ScHfTaO6 [P42nm, tetragonal]; r²SCAN; density-of-states mass of conduction electrons: 6.1 m0; effective density of states in the conduction band at room temperature: 3.8e+20 per cm³; CB1–CB2 separation: 0.00 eV; mh*: 2.1 m0; m*_DOS,h: 2.1 m0; 300 K effective density of valence-band states NV: 7.5e+19 per cm³
EuPuF6 [R-3m]; r2SCAN+U; nearest-neighbour bond length d(Pu–F): 2.24 Å; nearest-neighbour bond length d(Eu–F): 2.31 Å
EuSn(PO4)2 [C2/m]; r²SCAN; mean Eu Bader volume: 19.5 Å3; mean Sn Bader volume: 9.5 Å3; mean P Bader volume: 2.8 Å3; mean O Bader volume: 15.5 Å3
In3O4 [Fd-3m, cubic]; r²SCAN; ΔHf: -1.6 eV/atom
La4Bi2AsP [P2/m, monoclinic]; r2SCAN+rVV10; CIE L*: 65; a*: -3; CIELAB yellow-blue coordinate b*: -6; C* (CIELAB color): 7
Na3Ce2ZrSe6 [C2/m, monoclinic]; r2SCAN+rVV10; calculated bandgap energy: 0.1 eV
La2Zn4InSi3 [P-4m2, tetragonal]; r²SCAN; interband ε2 at 0.5 eV: 45; interband ε2 at 0.75 eV: 49; interband ε2 at 1 eV: 42; interband ε2 at 1.25 eV: 30; interband ε2 at 1.5 eV: 26; interband ε2 at 2 eV: 25
C10H9O3N2Cl·H2O [P1]; r2SCAN+rVV10; mean C Bader volume: 9.0 Å3; mean H Bader volume: 4.8 Å3; mean O Bader volume: 16.7 Å3; mean N Bader volume: 12.1 Å3; mean Cl Bader volume: 28.5 Å3
HfZn3 [R-3m, rhombohedral]; r²SCAN; reflectance at 450 nm: 45 %; reflectance at 550 nm: 54 %; reflectance at 633 nm: 56 %; reflectance at 650 nm: 57 %
KCu2H3Se2O10 [C2/m, monoclinic]; r2SCAN+U; abs(CQ) for Cu: 109 MHz; frequency of the uppermost Cu NQR line: 54.9 MHz; electric field gradient Vzz at Se: -4.39 ×10²¹ V/m²; selenium electric field gradient (EFG) asymmetry parameter: 0.87
La2Cu2Ag [Cmmm, orthorhombic]; r²SCAN; interband ε2 at 0.5 eV: 74; interband ε2 at 0.75 eV: 66; interband ε2 at 1 eV: 46; interband ε2 at 1.25 eV: 36; interband ε2 at 1.5 eV: 19; interband ε2 at 2 eV: 9.1
lithium thioantimonite [Pna21, orthorhombic]; r²SCAN; bulk modulus B: 29 GPa
La2Cu3Ag [Fmmm, orthorhombic]; r²SCAN; interband ε2 at 3 eV: 8.4; interband ε2 at 5 eV: 4.8
Y2ScAl [P4/mmm, tetragonal]; r²SCAN; hyperbolic bandwidth: 0.00 eV; average imaginary part of the interband relative permittivity (800–2500 nm): 36
CoFeV4O12 [P1, triclinic]; r2SCAN+U; electric field gradient Vzz at Co: 8.72 ×10²¹ V/m²; cobalt electric field gradient (EFG) asymmetry parameter: 0.16; abs(CQ) for Co: 88.5 MHz; frequency of the uppermost Co NQR line: 18.9 MHz; electric field gradient Vzz at Fe: 18.9 ×10²¹ V/m²; iron electric field gradient (EFG) asymmetry parameter: 0.29
AgGaI3Br [P1, triclinic]; r2SCAN+rVV10; electric field gradient Vzz at Br: 34.9 ×10²¹ V/m²; bromine electric field gradient (EFG) asymmetry parameter: 0.50; abs(CQ) for Br: 260 MHz; frequency of the uppermost Br NQR line: 136 MHz
LiTaMo2O6 [R3, rhombohedral]; HSE06; calculated bandgap energy: 2.6 eV
eta-Cu2In [P63/mmc, hexagonal]; r²SCAN; free-carrier plasma frequency: 7.41 eV; √⟨v_F²⟩: 13.4 ×10⁵ m/s; product of electrical resistivity ρ and carrier mean free path λ: 12.1 ×10⁻¹⁶ Ω m²; minimum plasma frequency: 6.16 eV; ωp,max: 7.96 eV; best-axis ρλ: 10.6 ×10⁻¹⁶ Ω m²
LaInPO [R-3m, rhombohedral]; r²SCAN; abs(CQ) for In: 188 MHz; frequency of the uppermost In NQR line: 31.3 MHz; electric field gradient Vzz at P: -2.65 ×10²¹ V/m²; phosphorus electric field gradient (EFG) asymmetry parameter: 0.00; electric field gradient Vzz at O: -0.81 ×10²¹ V/m²; oxygen electric field gradient (EFG) asymmetry parameter: 0.00
LiTl3F4 [Pmn21, orthorhombic]; r²SCAN; density-of-states mass of conduction electrons: 1.9 m0; effective density of states in the conduction band at room temperature: 6.8e+19 per cm³; CB1–CB2 separation: 0.25 eV; mh*: 2.4 m0; m*_DOS,h: 3.0 m0; 300 K effective density of valence-band states NV: 1.3e+20 per cm³
SrLa2S2F4 [I4/mmm, tetragonal]; r2SCAN shifted to the HSE06 gap; ordinary index no at 589 nm (E ⊥ c): 2.19; index of refraction along c at a wavelength of 589 nm: 2.06
RhGaAl2 [Cmcm, orthorhombic]; r²SCAN; volume-normalized absorption cross section of a small nanosphere in water (400–700 nm): 11 μm²/μm³; volume-normalized absorption cross section of a small nanosphere in water (700–1350 nm): 4.8 μm²/μm³
Y5Sc5Si6 [Amm2, orthorhombic]; r²SCAN; Weiss temperature: 14 K
TlIBr2 [R-3m, rhombohedral]; r2SCAN+rVV10; electric field gradient Vzz at Br: 41.0 ×10²¹ V/m²; bromine electric field gradient (EFG) asymmetry parameter: 0.00; abs(CQ) for Br: 306 MHz; frequency of the uppermost Br NQR line: 153 MHz